Compound  Space group  Case  Theory  Result
AlInN$_2$  Pmc2$_1$, orthorhombic  -  r²SCAN+rVV10  shear modulus 85 GPa; Young's modulus 218 GPa
ScSnO2  R-3m  -  DFT-PBEsol  phonon-limited resistivity at 300 K along the best direction 7.83 μΩ cm; ratio of the highest to the lowest resistivity by direction 38.17; phonon-limited resistivity at 77 K by Ziman's formula 2.22 μΩ cm; rise of the phonon-limited resistivity with temperature at 300 K 0.359 % per K; Drude lifetime of the electrons at 300 K 12.7 fs; plasma energy in PBEsol 5.76 eV
(301) Be$_2$PtTa$_2$ surface  P4/mbm, tetragonal  -  DFT (r2SCAN)  work function 4.37 eV
defect chalcopyrite Ga$_2$HgSe$_4$  I$\bar{4}$, tetragonal  -  at 0 K, r²SCAN  largest clamped Pockels coefficient r 6.75 pm/V; largest clamped n³r over the permittivity along the field 11.04 pm/V; clamped n³r in the best direction 138.9 pm/V
Bi$_2$GeTe$_4$  R$\bar{3}$m, rhombohedral  start: HSE06  G0W0@HSE06 with spin-orbit coupling  margin of the class by G0W0 0.13 eV; inversion energy by G0W0 (negative if inverted) -0.33 eV
Al11S16  P-4m2  -  r²SCAN, from the optical spectrum  plasma energy of the free electrons 2.23 eV
Nd$_3$O$_6$Sc  R$\bar{3}$, rhombohedral  -  DFT (r2SCAN)  bulk modulus 142 GPa
InAsS  Pnma  -  DFT (LDA)  magnetic moment 0.00 μB per atom
CaGa$_2$H$_2$  P$\bar{3}$m1, trigonal  -  rev-vdW-DF2  density 4.25 g/cm³; energy above competing phases 2 meV/atom; states at Fermi level 0.05 per eV per atom
(100) In$_2$O$_7$Sr$_4$ surface  P2$_1$/c, monoclinic  -  DFT (r2SCAN)  ionization energy 5.09 eV
O$_4$SbTa  P$\bar{1}$, triclinic  -  DD-RSH-CAM with spin-orbit coupling  calculated excess of the least direct gap over the band gap by DD-RSH-CAM 0.00 eV
In$_5$Zn  I4/mcm, tetragonal  -  DFT (r2SCAN)  volume 24.8 Å³ per atom
GeO$_5$Sb$_2$  C2/c, monoclinic  -  hybrid DFT (HSE06)  calculated band gap 3.75 eV
β-O$_7$P$_2$Zn$_2$  C2/m, monoclinic  -  DFT (r2SCAN)  calculated band gap 4.56 eV
CaCuP  P6$_3$/mmc, hexagonal  -  DFT (r2SCAN)  density 4.08 g/cm³; energy above competing phases -133 meV/atom; cohesive energy 4.13 eV/atom; states at Fermi level 0.04 per eV per atom
BiCs$_3$  Fm$\bar{3}$m, cubic  -  hybrid DFT (HSE06)  calculated least direct gap 1.40 eV